Computed values

PBEsol gives rhombohedral Er1 Se2 Tl1 (R-3m, rhombohedral) a volume of 27.3 Å³/atom.

PET-MAD-S 1.6 (machine-learned potential) predicts that monoclinic Ba4 Cl1 F1 P2 (C2/m, monoclinic) has a volume of 32.9 Å³/atom.